Within r2SCAN+rVV10, InBiS2 (P21/m) is found to have a volume-normalised absorption cross-section of a small spherical particle in water over 400–700 nm of 7.2 μm²/μm³ and a volume-normalised absorption cross-section of a small spherical particle in water over 700–1350 nm of 1.5 μm²/μm³. VAcCeN4 (Cmcm) was studied in DFT-r2SCAN, where its volume-normalised absorption cross-section of a small spherical particle in water over 400–700 nm equals 12 μm²/μm³ and its volume-normalised absorption cross-section of a small spherical particle in water over 700–1350 nm equals 3.4 μm²/μm³. Within DFT-r2SCAN, Rh2Hf2La (I4/mmm) is found to have a volume-normalised absorption cross-section of a small spherical particle in water over 400–700 nm of 15 μm²/μm³ and a volume-normalised absorption cross-section of a small spherical particle in water over 700–1350 nm of 5.6 μm²/μm³. AuSc4SiC2 (P-6m2) was studied in DFT-r2SCAN, where its volume-normalised absorption cross-section of a small spherical particle in water over 400–700 nm equals 17 μm²/μm³ and its volume-normalised absorption cross-section of a small spherical particle in water over 700–1350 nm equals 5.2 μm²/μm³. In3ZnAu2Ca2 (Cm) was studied in DFT-r2SCAN, where its volume-normalised absorption cross-section of a small spherical particle in water over 400–700 nm equals 14 μm²/μm³ and its volume-normalised absorption cross-section of a small spherical particle in water over 700–1350 nm equals 5.5 μm²/μm³. Within DFT-r2SCAN, AcRhSiN (P4/nmm) is found to have a volume-normalised absorption cross-section of a small spherical particle in water over 400–700 nm of 13 μm²/μm³ and a volume-normalised absorption cross-section of a small spherical particle in water over 700–1350 nm of 14 μm²/μm³. Bi2Ag3Pd4 (P-3m1) was studied in DFT-r2SCAN, where its volume-normalised absorption cross-section of a small spherical particle in water over 400–700 nm equals 19 μm²/μm³ and its volume-normalised absorption cross-section of a small spherical particle in water over 700–1350 nm equals 6.6 μm²/μm³. Ga4AgLa5 (P4/mmm) was studied in DFT-r2SCAN, where its volume-normalised absorption cross-section of a small spherical particle in water over 400–700 nm equals 18 μm²/μm³ and its volume-normalised absorption cross-section of a small spherical particle in water over 700–1350 nm equals 3.8 μm²/μm³.